Simulation summary

With DFT-PBE, we obtain for the (110) surface of tetragonal SiS2 (space group I-42d) (14.0 Å film) an average nearest-neighbor distance ⟨dNN⟩ of 2.111 Å, a vertical distance between the film's topmost and bottommost nuclei of 13.85 Å and a shortest interatomic distance d_min of 1.951 Å. With DFT-PBE, we obtain for the (010) surface of BiVN2F2 (space group Cmmm) (15.1 Å film) an average nearest-neighbor distance ⟨dNN⟩ of 2.002 Å, a vertical distance between the film's topmost and bottommost nuclei of 13.41 Å and a shortest interatomic distance d_min of 1.842 Å. With DFT-PBEsol, we obtain for the (110) surface of Li7Sn2 (space group Cmmm, orthorhombic) (11.9 Å slab) an average nearest-neighbor distance ⟨dNN⟩ of 2.671 Å, a vertical distance between the film's topmost and bottommost nuclei of 10.28 Å and a shortest interatomic distance d_min of 2.569 Å. Calculations on a two-dimensional structure of ordered Hf0.5Ti0.5SSe (space group Pm, monoclinic) (number of layers: 2) with PBE+D3(BJ) yield an average nearest-neighbor distance ⟨dNN⟩ of 2.497 Å, a thickness t measured between outermost atomic centres of 8.924 Å and a mean layer spacing of 5.858 Å.